Simulation summary

Crystal & Space group & System & Theory & Remark & E$_{pl}$ of the lowest plasmon mode (best-conducting or average polarization) [eV] \\
\hline
TiMg$_3$C & P4/mmm & - & r2SCAN, for the best-conducting or the mean polarisation & - & 11.43 \\
Bi$_2$LiSb & P4/mmm & - & r2SCAN+rVV10, for the best-conducting or the mean polarisation & - & 4.77 \\
Mo3Tc & Fm-3m & wavelength: 633, thickness: 10 & r2SCAN, for the best-conducting or the mean polarisation & - & 11.19 \\
Ru$_3$NiLi$_2$Si$_2$ & P$\bar{4}$m2 & wavelength: 633, thickness: 10 & r2SCAN, for the best-conducting or the mean polarisation & - & 22.06 \\
Nb$_3$Si$_2$ & P4/mbm & - & r2SCAN+rVV10, for the best-conducting or the mean polarisation & - & 20.65 \\
AlCuY$_2$ & Fm$\bar{3}$m & - & r2SCAN, for the best-conducting or the mean polarisation & above a zero of ε1 at 0.39 eV that is too damped to count & 12.80 \\
Cu$_4$MgSc & F$\bar{4}$3m & wavelength: 633, thickness: 10 & PBE, for the best-conducting or the mean polarisation & - & 11.70 \\
Tl$_4$Ba & C2/m & - & r2SCAN, for the best-conducting or the mean polarisation & - & 9.47 \\
Sn$_3$Cd$_3$Lu$_2$ & R$\bar{3}$m & - & r2SCAN+rVV10, for the best-conducting or the mean polarisation & - & 13.06 \\
CaPdAs & I41md & wavelength: 633, thickness: 10 & PBEsol, for the best-conducting or the mean polarisation & - & 13.69 \\
ZrBe5 & P6/mmm & - & r2SCAN+rVV10, for the best-conducting or the mean polarisation & - & 18.27 \\
BiAcTe & P4/nmm & - & r2SCAN, for the best-conducting or the mean polarisation & - & 2.05 \\